Computed values

According to PET-OMat-S (machine-learned potential), triclinic ZnGa$_2$S$_2$TeSe (space group P1) has a V/N of 25.0 Å^3/atom.
According to r2SCAN+rVV10, trigonal Sc$_3$In$_2$Al$_3$N$_8$ (space group P3m1) has a computed widest band gap in the vicinity of the Fermi level of 1.675 eV and a computed energy gap between occupied and unoccupied states of 1.675 eV.
According to HSE06, Al3GaTeSeS2 (space group Pm) (remark: doubtful: it includes the strain energy of another functional's geometry) has a ΔE$_f$ of -0.71 eV per atom.
At the TM level, Sn substituting for Al (site 2 of 2) in Sr3LaTaAl3O12 (space group Amm2) (1 in 6) shows a density of states within about 0.4 eV of the Fermi energy of 0.320 states/eV per atom.
At the HSE06 level, a neutral Nb vacancy ($\mathrm{Vac_{Nb}}$) (next to 12 Nb and 2 V) in tetragonal Nb$_7$V (space group I4/mmm) (calculated in a cell of 32 atoms) shows a density of states within about 0.4 eV of the Fermi energy of 1.147 states/eV per atom.
According to r2SCAN, rhombohedral BaAuO$_2$(10-10) (space group R-3m) (film 10.9 angstroms in thickness) has a mean nearest-neighbour distance of 2.071 angstrom, a separation of the film's two opposite outermost atomic planes of 9.939 angstrom and a shortest interatomic distance d$_{min}$ of 1.839 angstrom.
At the PBEsol level, a Ni atom occupying an Al lattice site ($\mathrm{Ni_{Al}}$) in calcite-type AlBO$_3$ (space group R-3c) (on 1 of 8 sublattice sites) shows a total magnetic moment per cell of 0.999 μ_B and a highest spin moment of any atom of 0.771 μ_B.
According to r2SCAN, monoclinic GaAl$_3$N$_2$SbAs (space group Cm) (remark: doubtful: it includes the strain energy of another functional's geometry) has a mixing energy relative to GaAl$_3$N$_2$Sb$_2$ and GaAl$_3$N$_2$As$_2$ in the Cmm2 structure of 39.16 meV/atom.
At the N12-SX level, a neutral Sc antisite on the Ni site ($\mathrm{Sc_{Ni}}$) in cubic MgScNi$_4$ (space group F-43m) (calculated in a cell of 24 atoms) shows a density of states within about 0.4 eV of the Fermi energy of 0.403 states/eV per atom.
At the TM level, rhombohedral SrAuO$_2$ (space group R-3m) shows a V/N of 19.9 Å^3/atom.
According to vdW-DF2, orthorhombic NbCo$_6$Al$_5$(010) (space group Cmmm) (film 6.1 angstroms in thickness) (remark: doubtful) has a magnetic moment of 0.10 μB per atom.
According to LDA, rhombohedral MnNiSe$_3$ (space group R-3) (remark: not the ground state) has a density of states within about 0.4 eV of the Fermi energy of 0.807 states/eV per atom, a DOS spin polarization near E$_F$ of -25.26 % and a highest spin moment of any atom of 2.345 μ_B.
At the MACE-MPA-0 (machine-learned potential) level, Te substituting for Se (next to 3 Mo) in NbMo3S4Se4 (space group Pmm2) (1 in 8) (remark: doubtful: it includes the strain energy of another functional's geometry) shows an energy of substitution of 0.68 eV.
According to HISS, tetragonal KNaMoO$_2$F$_4$(100) (space group P4/nmm) (film 9.0 angstroms in thickness) (remark: doubtful: it includes the strain energy of another functional's geometry) has a surface formation energy of 0.20 J m-2.
At the LDA level, a neutral S vacancy ($\mathrm{V_{S}}$) (6-fold site) in a sheet of Sb$_2$STe$_2$ (40-atom supercell, elemental reference states) (remark: doubtful: it includes the strain energy of another functional's geometry) shows a ΔE$_f$ of 2.09 eV.
According to r2SCAN+D4, ordered pyrite NaO$_2$(001) (film 10.9 angstroms in thickness) has an electron affinity (EA) of 3.28 eV.
According to r2SCAN, the (100) surface of U2Co2Al (space group P4/mbm) (3.5 Å film) (remark: doubtful) has a surface formation energy of 1.65 J m-2.
At the r2SCAN level, tetragonal Y$_5$RhPd$_4$(101) (space group P4/mmm) (film 13.5 angstroms in thickness) shows a mean nearest-neighbour distance of 2.881 angstrom, a separation of the film's two opposite outermost atomic planes of 12.57 angstrom and a shortest interatomic distance d$_{min}$ of 2.671 angstrom.
According to PBEsol+DMFT, the (001) surface of Ca4Rh2Zn3 (space group C2/m) (13.1 Å film) has a largest persistent d-electron local moment in the paramagnet of 0.018 μ_B, a maximum instantaneous local moment of a d shell of 0.919 μ_B and a quasiparticle mass enhancement of 1.014.
At the DSH level, a neutral Te vacancy (site 1 of 4) in W2MoSe2Te4 (space group P3m1) (36-atom cell) shows a computed widest band gap in the vicinity of the Fermi level of 0.695 eV and a computed energy gap between occupied and unoccupied states of 0.695 eV.
According to HSE06, a sheet of monoclinic Ge$_2$ZrF$_8$ (space group C2/m) (N = 2 layers) (remark: doubtful) has a m$_e$* of 3.54 m0.
According to MVS, the (010) surface of Cu2InSeS2 (space group Cc) (17.4 Å film) has a density of states within about 0.2 eV of the Fermi energy of 0.592 states/eV per atom.
At the HISS level, α-FeSi$_2$ shows a density of states within about 0.2 eV of the Fermi energy of 0.235 states/eV per atom and a mean Fermi speed of 3.426 10⁵ m/s.
At the PBEsol level, tetragonal Sr$_2$PdIn$_2$Sn$_4$ (space group I4/mmm) shows a density of states within about 0.2 eV of the Fermi energy of 0.526 states/eV per atom, a Hill-averaged shear modulus G$_H$ of 10.40 GPa, a Young's modulus (Voigt–Reuss–Hill average) of 29.29 GPa, an elastic stiffness constant C$_{11}$ of 66.31 GPa, an elastic stiffness constant C$_{12}$ of 54.94 GPa and an elastic stiffness constant C$_{13}$ of 40.41 GPa.
According to PBEsol, monoclinic AlGa$_5$P$_2$As$_4$ (space group C2/m) has a density of states within about 0.4 eV of the Fermi energy of 0.462 states/eV per atom, a Hill-averaged shear modulus G$_H$ of 26.90 GPa, a Young's modulus (Voigt–Reuss–Hill average) of 73.14 GPa, a Poisson's ratio ν$_H$ in the Hill approximation of 0.359, a longitudinal acoustic velocity (polycrystalline average) of 4.631 km s⁻¹ and a transverse wave speed c$_T$ in a polycrystalline solid of 2.171 km s⁻¹.
At the r2SCAN level, a Mn atom occupying a Ti lattice site ($\mathrm{Mn_{Ti}}$) in trigonal TiRhAs (space group P31m) (on 1 of 9 sublattice sites) shows a length of lattice vector a of 6.461 angstrom, a lattice parameter c of 3.736 angstrom, a mean dopant–neighbour distance over the 11 closest atoms of 2.820 angstrom and an atomic volume change ΔΩ/Ω$_0$ of 0.150 %.
At the r2SCAN+SOC level, Zr5Ge3 (space group P63/mcm) shows a density of states within about 0.4 eV of the Fermi energy of 0.493 states/eV per atom.
At the r2SCAN level, Cu substituting for Mn (site 1 of 2) in Mn4CoNi15 (space group P4/mmm) (12.5% Cu) shows a density of states within about 0.4 eV of the Fermi energy of 0.729 states/eV per atom, a DOS spin polarization near E$_F$ of -50.87 %, a total magnetic moment per cell of 49.87 μ_B and a highest spin moment of any atom of 3.656 μ_B.
According to HSE06, TaPt (space group P4/mmm) (remark: doubtful: it includes the strain energy of another functional's geometry) has a ΔE$_f$ of -0.77 eV per atom.
At the r2SCAN level, rhombohedral SrCa$_2$Zn$_2$Si$_2$(11-20) (space group R-3m) (film 8.3 angstroms in thickness) shows a mean nearest-neighbour distance of 2.657 angstrom, a separation of the film's two opposite outermost atomic planes of 6.485 angstrom and a shortest interatomic distance d$_{min}$ of 2.323 angstrom.
According to r2SCAN+rVV10, a neutral Y vacancy ($\mathrm{V_{Y}}$) in monoclinic Y$_2$CrMnO$_6$ (space group P2$_1$/c) (40-atom supercell, elemental reference states) (remark: not the ground state; doubtful: it includes the strain energy of another functional's geometry) has a ΔE$_f$ of 8.79 eV.
According to HISS, a (100) film of LaTi$_2$Ga$_4$ (thickness ≈ 14 Å, indices referred to the ordered cell, Zn substituted for the outermost Ga) has a computed band gap of 0.00 eV.